First-principles data

compound	space group	system	theory	remark	E_f [eV]
CdHgSSe	Pmn21	neutral S vacancy, 32-atom cell, from the pure elements	PET-OMAD-S+D3(BJ) (machine-learned potential)	-	1.90
cubic LiSr2RuO6	Fm-3m, No. 225	neutral Li vacancy (V_Li), 40-atom cell, from the pure elements	PBEsol	-	4.67
hexagonal Zr5ZnSb3	P6_3/mcm, No. 193	neutral Zn antisite on the Zr site (Zn_Zr) (8-fold site), 36-atom cell, from the pure elements	r2SCAN	-	2.01
cubic ZrMoZn4	F-43m, No. 216	neutral Zn vacancy (V_Zn), 24-atom cell, from the pure elements	SevenNet-l3i5 (machine-learned potential)	-	1.17
tetragonal Pb2CdSSe2	I4mm, No. 107	neutral S vacancy (V_S), 30-atom cell, from the pure elements	PET-OMat-S (machine-learned potential)	-	1.92
monoclinic Pt2Pd5	C2/m, No. 12	neutral Pd vacancy (V_Pd) (next to 6 Pd and 6 Pt), 28-atom cell, Pd-rich	PBEsol	-	1.34
cubic ordered LuSe0.75S0.25	Pm-3m, No. 221	neutral S antisite on the Se site (S_Se), 32-atom cell, from the pure elements	optB88-vdW	doubtful: it includes the strain energy of another functional's geometry	-1.16
tetragonal ordered Sn0.375Ge0.625	P-4m2, No. 115	neutral Ge vacancy (V_Ge) (next to 4 Sn), 32-atom cell, Sn-rich	PBEsol	-	1.41
Nb2Ru2Au	P4/mbm	neutral Au vacancy, 30-atom cell, from the pure elements	PET-OMat-S (machine-learned potential)	-	2.13
monoclinic La2ScZrAs4	P2/m, No. 10	neutral Zr vacancy (V_Zr), 32-atom cell, from the pure elements	r2SCAN	-	4.79
In2Al2AsSb3	P-4m2	neutral Sb-on-In antisite, 32-atom cell, from the pure elements	r2SCAN	-	1.90
tetragonal Ni3CuAl2	P4/mmm, No. 123	neutral Ni vacancy (V_Ni) (next to 4 Al, 4 Cu and 6 Ni), 24-atom cell, from the pure elements	LAK	doubtful: it includes the strain energy of another functional's geometry	0.88